compound  symmetry  theory  resistivity times mean free path along worst axis [×10⁻¹⁶ Ω m²]
Ca<sub>5</sub>Rh<sub>2</sub>Au<sub>2</sub>  Cmce, #64  r²SCAN  36.6
Ca<sub>2</sub>ZnSi<sub>3</sub>  Imm2, #44  r²SCAN  25.4
Zr<sub>3</sub>Rh  P4/mmm, #123  r²SCAN  12.2
PtCu<sub>6</sub>Zn<sub>2</sub>  C2/m, #12  r²SCAN  13.7